Calculations on orthorhombic TaFeSi (tantalum iron silicide) in Pnma, No. 62 with DFT-r2SCAN yield a theoretical band gap of 0.00 eV.

Calculations on orthorhombic Li$_4$Y$_3$Si$_4$ (lithium yttrium silicide) in Immm, No. 71 with DFT-PBE yield a volume of 18.3 Å³/atom.

Calculations on CdNiPt2O6 in Cmmm with DFT-r2SCAN yield a density of 9.77 g/cm³, an energy above competing phases of 0 meV/atom and a cohesive energy of 4.33 eV/atom.

With DFT-PBE, we obtain for BaCr2Cl6 in Cmcm a volume of 26.2 Å³/atom.

With r2SCAN+rVV10, we obtain for tetragonal CuGaCl$_4$ (copper gallium chloride) in P$\bar{4}$2c, No. 112 a theoretical band gap of 2.31 eV.

With DFT-r2SCAN, we obtain for Zr3Nb2Bi3 in P63/mcm a volume of 22.6 Å³/atom.

With r2SCAN+rVV10, we obtain for trigonal SnTlSbSe$_3$ in P3m1, No. 156 a bulk modulus of 44 GPa.

Calculations on rhombohedral AcAlF$_6$ (actinium aluminum fluoride) in R$\bar{3}$, No. 148 with DFT-HSE06 yield a theoretical band gap of 10.25 eV.

Calculations on rhombohedral Al$_3$TlTeO$_8$ in R$\bar{3}$m, No. 166 with r2SCAN+rVV10 yield a shear modulus of 32.3 GPa and a Young's modulus of 82.9 GPa.

With DFT-HSE06, we obtain for M-fergusonite TaDyO$_4$ a formation energy of -3.40 eV/atom.

Calculations on TaReSi in Ima2 with DFT-PBE yield a formation energy of -0.49 eV/atom.

With DFT-r2SCAN, we obtain for Ni4Be3B in Im-3m a density of 6.75 g/cm³, an energy above competing phases of 55 meV/atom, a cohesive energy of 4.88 eV/atom and a states at Fermi level of 0.41 per eV per atom.